Compound; Space group; System; Theory; Remark; Result
α-molybdenum disilicide; -; Mo-site Ag; r2SCAN; not checked against measurements; "relaxation volume 6.0 Å^3; dE_f/dε for biaxial strain in the (001) plane, tension positive -169 meV/%; strain derivative of the defect formation energy under uniaxial tension along [100] -64 meV/%"
Si28B6P4O75 glass (a borophosphosilicate with Si, B and P in the atomic proportions 14:3:2); -; reaction B-O + HCl → B-Cl + H-O of one molecule with one B-O bond, at one 1.35 Å bond picked for a low product, with the attacked B bonded to 3 O, and the leaving O to 1 B and 1 Si at an angle of 134° to the bond, at the transition state; r2SCAN+rVV10; "the glass is a bond-switching model; the attacked bond doesn't fully break"; "Bader charge on the attacked B atom 2.42 e; partial charge (Bader) on the leaving O -1.54 e; q_Bader(Cl of the molecule) -0.72 e; Bader charge q(H) of the transferred atom 0.67 e"
bare Ru(0001); -; "C atom (bonded to O and Ru, and to 3 Ru of the surface; one of 3 alike) of intact adsorbed tricarbonyl(2,3-dimethylbutadiene)ruthenium, coverage 0.99 per nm²"; r2SCAN ΔSCF on r2SCAN+rVV10 geometries; "its lab check passed, but had no case like this; at best metastable, as a reacted form is lower"; C 1s core-level binding energy relative to EF (calibrated against one experimental peak) 285.35 eV
aqueous acid–base equilibrium [Ni(C2H6O7P2)(H2O)4] ⇌ H⁺ + [Ni(C2H5O7P2)(H2O)4]⁻; -; ligand, in any protonation state: 1-hydroxyethane-1,1-diphosphonate; r2SCAN-D4/SMD//B3LYP-D4 with 12 explicit outer waters; "the same calculation in ωB97M-V/SMD missed its lab check; the method's mean absolute error on like measurements is 2.6 log units"; negative base-10 logarithm of the acid dissociation constant at 25 °C 3.4
loss of one F atom from adsorbed Al(C2H5)F2 to the Al/Co-terminated CoAl(110) surface, leaving Al(C2H5)F* and F*; -; -; r2SCAN+rVV10//rev-vdW-DF2; "the same calculation in rev-vdW-DF2 missed its lab check; the slab's lower magnetic state isn't used"; "activation energy (Ea) relative to the adsorbed reactant state 0.48 eV; ETS − E(gas-phase reactant) -1.47 eV"
amorphous InGaZnO4 of low density (5.24 g/cm³); -; "Ga atom (bonded to 3 O and 1 H; to 4 O without the defect; 1.43 Å from the defect) at an O vacancy holding one H (charge -1; as H on metal; the missing O was bonded to 2 Ga and 1 Zn; nearest metals Ga at 1.4 Å, Ga at 1.4 Å, Zn at 1.9 Å, Ga at 3.8 Å and In at 3.8 Å)"; r2SCAN; "such values missed their lab check; a learned potential made the glass; metals trap two of the electrons, and in HSE06 such forms are almost never as stable as charge +1"; "NQCC C_Q for Ga-71 -10.9 MHz; ηQ 0.21"
hydroxylated monoclinic ZrO2(-111) with 4.5 bridging OH nm⁻²; -; "reaction C4H9S* + H2O → BuSH + OH* at a full inhibitor layer of butanethiol (bound by BuSH + OH* → C4H9S* + H2O; 3.0 per nm²), 1.33 nm² surface unit cell"; rev-vdW-DF2//r2SCAN+rVV10; r2SCAN+rVV10 missed its lab check on layers' densities and losses; "activation barrier relative to the adsorbed state 0.57 eV; ΔE‡ relative to the separated reactants -0.22 eV; ΔE_rxn (separated reactants → adsorbed products) -0.42 eV; energy of the separated products relative to the separated reactants 0.51 eV; desorption energy E_des of the gas-phase product 0.93 eV"
loss of one F atom from adsorbed CF3C(O)2CHC(CF3)O to the Cu(111) surface, leaving CF2C(O)CHC(CF3)(O)O* and F*; -; -; r2SCAN+rVV10//rev-vdW-DF2; not checked against measurements; energy change of the surface reaction, each species adsorbed on its own 0.42 eV
otherwise H-terminated Si(001)-2×1; -; band of the antisymmetric Si-H stretch of SiH2 bonded to Cl and Si (one mode per cell) at the reacting site after the step SiH2Cl2(g) → SiH2Cl* + Cl* (at the two atoms of one dimer (bare Si and bare Si)), 2.4 nm² supercell; rev-vdW-DF2; "not checked against measurements; the product may have lower forms"; infrared intensity per cell for polarization perpendicular to the surface 3.1 km/mol
acidic Si-O hydrolysis of Si(OH)3-OGa(OH)2(H2O) (Ga silicate cluster) with H3O⁺(aq); -; 3 added explicit waters, c(etchant) = 1 mol/L, along the associative path; PBE0-D3(BJ)/SMD//B3LYP-D4; "this method missed its lab check; the change with temperature is unreliable; the metal has fewer neighbors than in many solids, so may react far more easily than its film; the metal may hold too few waters; forms with a further bridge, which can be much lower, were left out"; "log10 of the pseudo-first-order Eyring rate constant per bond in s⁻¹ at 80 °C and 1 mol/L etchant 3.4; log10 of the pseudo-first-order Eyring rate constant per bond in s⁻¹ at 160 °C and 1 mol/L etchant 2.9"
free-standing Hf0.5Zr0.5O2 slab (parent phase: monoclinic P21/c, orientation: (011), cation layers: 8); -; Hf and Zr on alternating planes, each surface covered with 2 H2O per 38 Å² cell; r2SCAN+rVV10; "not checked against measurements; sensitive to the arrangement of H"; "cation interlayer distance d_1,2, counted from the higher-vacuum-level face 1.550 Å; cation interlayer distance d_2,3, counted from the higher-vacuum-level face 2.127 Å; cation interlayer distance d_3,4, counted from the higher-vacuum-level face 1.560 Å; cation interlayer distance d_4,5, counted from the higher-vacuum-level face 2.140 Å; cation interlayer distance d_5,6, counted from the higher-vacuum-level face 1.561 Å; cation interlayer distance d_6,7, counted from the higher-vacuum-level face 2.123 Å"
monoclinic HfO2; P21/c; C on O's site next to interstitial H, on the O site with 3 Hf neighbours at a mean 2.08 Å, net spin 0 μB at charge +3 and 1 μB at charge +2, in a metastable form at charge +3; HSE06; "it has rearranged away from the named sites; one charge is never the lowest (negative U); such values missed their lab check"; structural relaxation energy of the q = +3 state from the atomic positions of the q = +2 state 2.13 eV
tetragonal HfO2 in P42/nmc with Ce on 12.5% of cation sites, dopants filling adjacent cation planes in sequence, normal to b of the polar phase; -; relaxed lattice, Hf28Ce4O64 simulation cell; HSE06; not checked against measurements; theoretical Eg (counting any defect levels) 4.20 eV
β-silicon nitride; P63/m; Si-site Sc, charge -1, atom: Si with 4 N at 1.66 to 1.75 Å, 3.0 Å from the defect; HSE06 ΔSCF on r2SCAN geometries; "such values missed their lab check; the frozen core may make Si's shifts 10 to 20% too large"; Si 2p BE shift vs. pristine crystal -0.86 eV
gas-phase ion-pair formation e⁻ + InMe2 → InMe⁺ + CH3⁻ + e⁻; -; -; PBE0-D3(BJ)//ωB97X-D3(BJ); not checked against measurements; thermodynamic energy threshold E_thr at 0 K 8.48 eV
otherwise clean Si(001)-2×1, with one P atom in the nearest like top site that isn't bonded to the site; -; reaction Cl* + H* → HCl(g) (recombinative desorption) at neighbouring atoms of two dimers in one row (Si-Cl and Si-H), 2.36 nm² cell; r2SCAN+rVV10; not checked against measurements; reaction energy with products at infinite separation 2.86 eV